Simulation summary

Task: estimate the r2SCAN+rVV10 result for polar orthorhombic (Pca21) ZrO2 with Si on 6.25% of the cation sites ((001) film at -2% biaxial strain, one quasi-random Zr30Si2O64 cell, uniform polarization reversal with the polar and spacer layers swapping roles) (remark: not checked against measurements; the path passes a structure below both polar states).
Answer: ferroelectric switching barrier 10.8 meV per formula unit

Task: estimate the DFT (LDA) result for HfO2 (polar orthorhombic, No. 29) doped with Nb on 3.12% of cation sites and N on 1.56% of anion sites (stress-free, one quasi-random Hf31NbO63N cell, lowest unconstrained path found for polarization reversal in 32 formula units) (remark: not checked against measurements).
Answer: ferroelectric switching barrier 58.0 meV per formula unit